Task: estimate the r2SCAN result for GaN (space group P6$_3$mc) (B4 phase, fixed isotropic pressure 8 GPa, shear plane (0001), shear direction [1-100], all other stresses relaxed, hydrostatic state as the reference for stress and strain).
Answer: strain normal to the plane (at 21% shear strain) 0.5 %, strain normal to the plane (at 24.5% shear strain) 0.5 %, strain normal to the plane (at 28% shear strain) 0.6 %, strain normal to the plane (at 31.5% shear strain) 0.6 % and strain normal to the plane (at 35% shear strain) 0.6 %

Task: estimate the r2SCAN result for NTa (space group Fm-3m) (under (001)[110] shear, all other stress components relaxed) (remark: in r2SCAN the structure is unstable, or nearly so, even before it's strained).
Answer: strain normal to the plane (at 16.6% shear strain) 0.3 %, strain normal to the plane (at 17.5% shear strain) 0.3 %, strain normal to the plane (at 21% shear strain) 0.3 %, strain normal to the plane (at 24.5% shear strain) 0.4 %, strain normal to the plane (at 28% shear strain) 0.6 % and strain normal to the plane (at 31.5% shear strain) 0.9 %

Q: What does r2SCAN give for B$_2$Zr (space group P6/mmm) (AlB$_2$ prototype, fully relaxed shear in the (10-10)[-12-10] slip system)?
A: The strain normal to the plane (at 1.4% shear strain) is 0.0 %, the strain normal to the plane (at 3.5% shear strain) is 0.1 %, the strain normal to the plane (at 7% shear strain) is 0.3 %, the strain normal to the plane (at 10.5% shear strain) is 0.6 %, the strain normal to the plane (at 14% shear strain) is 1.1 % and the strain normal to the plane (at 17.5% shear strain) is 1.7 %.

Task: estimate the r2SCAN result for Ag (space group Fm-3m) (in shear on (110) along [1-10], other stresses relaxed).
Answer: strain normal to the plane (at 17.5% shear strain) -2.8 % and strain normal to the plane (at 21% shear strain) -3.9 %

Task: estimate the r2SCAN result for Pt (space group Fm-3m) (under (001)[110] shear, all other stress components relaxed) (remark: a lower, probably false magnetic state was set aside).
Answer: strain normal to the plane (at 1.4% shear strain) 0.1 % and strain normal to the plane (at 3.5% shear strain) 0.5 %

Q: What does r2SCAN give for an ordered alloy with Ge substituting for 1 of 16 Si atoms in Si (space group Fd-3m) (neutral Si$_{15}$Ge supercell, space group F-43m, (111)[11-2] shear, all other stress components relaxed)?
A: The strain normal to the plane (at 21% shear strain) is 0.1 %, the strain normal to the plane (at 24.5% shear strain) is 0.0 %, the strain normal to the plane (at 28% shear strain) is -0.3 %, the strain normal to the plane (at 31.5% shear strain) is -0.6 %, the strain normal to the plane (at 33.2% shear strain) is -0.8 % and the strain normal to the plane (at 34.1% shear strain) is -0.9 %.

Q: What does r2SCAN give for NTi (space group Fm-3m) (under (001)[100] shear, all other stress components relaxed)?
A: The strain normal to the plane (at 1.4% shear strain) is 0.0 %, the strain normal to the plane (at 3.5% shear strain) is 0.0 %, the strain normal to the plane (at 7% shear strain) is 0.1 %, the strain normal to the plane (at 10.5% shear strain) is 0.3 %, the strain normal to the plane (at 14% shear strain) is 0.7 % and the strain normal to the plane (at 17.5% shear strain) is 1.3 %.

Task: estimate the r2SCAN result for N$_4$Si$_3$ (space group P6$_3$/m) (isostructural with β-Si$_3$N$_4$, under isotropic in-plane tensile strain parallel to (0001), unconstrained in the perpendicular direction).
Answer: strain normal to the plane (at 12% biaxial strain) -2.3 %, strain normal to the plane (at 12.8% biaxial strain) -2.4 %, strain normal to the plane (at 14% biaxial strain) -2.4 % and strain normal to the plane (at 16% biaxial strain) -2.1 %

Q: What does r2SCAN give for Ge (space group Fd-3m) (under (001)[100] shear, all other stress components relaxed)?
A: The strain normal to the plane (at 21% shear strain) is 2.9 %, the strain normal to the plane (at 23.6% shear strain) is 3.2 %, the strain normal to the plane (at 24.5% shear strain) is 3.2 %, the strain normal to the plane (at 26.2% shear strain) is 3.1 % and the strain normal to the plane (at 28% shear strain) is 2.8 %.

Task: estimate the r2SCAN result for La$_2$O$_3$ (space group P-3m1) (A-type structure, in shear on (0001) along [-12-10], other stresses relaxed) (remark: the indices depend on the axes' setting, which may be turned 180° about c from the usual one).
Answer: strain normal to the plane (at 21% shear strain) 5.7 %

Q: What does r2SCAN give for an ordered alloy with Be substituting for 1 of 8 Al atoms in AlN (space group P6$_3$mc) (wurtzite, charge-neutral Al$_7$BeN$_8$ supercell, space group P3m1, (10-10)[-12-10] shear, other stress components relaxed)?
A: The strain normal to the plane (at 21% shear strain) is 1.5 %, the strain normal to the plane (at 23.2% shear strain) is 1.9 %, the strain normal to the plane (at 24.5% shear strain) is 2.2 %, the strain normal to the plane (at 26.2% shear strain) is 2.6 % and the strain normal to the plane (at 28% shear strain) is 2.8 %.

Q: What does r2SCAN give for Ru (space group P63/mmc) (under a constant hydrostatic pressure of 4 GPa, in shear on (0001) along [1-100], other stresses relaxed, stress and strain counted from the hydrostatic state)?
A: The strain normal to the plane (at 17.5% shear strain) is 2.4 %.

Q: What does r2SCAN give for W (space group Im-3m) (in shear on (110) along [1-10], other stresses relaxed)?
A: The strain normal to the plane (at 17.5% shear strain) is 2.8 %, the strain normal to the plane (at 19.2% shear strain) is 3.5 % and the strain normal to the plane (at 21% shear strain) is 4.2 %.

Q: What does r2SCAN give for Cu (space group Fm-3m) ((110) equi-biaxial tensile straining with free Poisson relaxation perpendicular to the plane)?
A: The strain normal to the plane (at 0.8% biaxial strain) is -0.6 %, the strain normal to the plane (at 2% biaxial strain) is -1.5 %, the strain normal to the plane (at 4% biaxial strain) is -2.6 % and the strain normal to the plane (at 6% biaxial strain) is -3.5 %.

Q: What does r2SCAN give for AsGa (space group F-43m) (under (001)[100] shear, all other stress components relaxed)?
A: The strain normal to the plane (at 21% shear strain) is 3.8 %, the strain normal to the plane (at 24.5% shear strain) is 4.7 %, the strain normal to the plane (at 28% shear strain) is 5.3 %, the strain normal to the plane (at 29.9% shear strain) is 5.5 %, the strain normal to the plane (at 31.5% shear strain) is 5.6 % and the strain normal to the plane (at 33.2% shear strain) is 5.4 %.

Q: What does r2SCAN give for MgO (space group Fm-3m) (under (001)[110] shear, all other stress components relaxed)?
A: The strain normal to the plane (at 1.4% shear strain) is 0.0 %, the strain normal to the plane (at 3.5% shear strain) is 0.1 %, the strain normal to the plane (at 7% shear strain) is 0.4 %, the strain normal to the plane (at 10.5% shear strain) is 0.9 %, the strain normal to the plane (at 14% shear strain) is 1.7 % and the strain normal to the plane (at 17.5% shear strain) is 2.8 %.